Calculations on normal spinel Mg2TiO4 with hybrid DFT (HSE06) yield a theoretical smallest direct gap of 6.30 eV and a theoretical E_g^SOC of 6.30 eV. With DFT (r2SCAN), we obtain for the silver zinc fluoride Ag5ZnF8 in I-4 a d_NN(Zn–F) of 1.98 angstrom and a d_NN(Ag–F) of 2.13 angstrom. Calculations on YMnAl4 intermetallic in Pmma with DFT (r2SCAN) yield a magnetic moment of 0.28 μB/atom. Calculations on YNi2Si2 in I4/mmm with DFT (r2SCAN) yield a width of the photon-energy range with hyperbolic dispersion of 0.00 eV and a mean imaginary part of the interband dielectric function from 800 to 2500 nm of 27.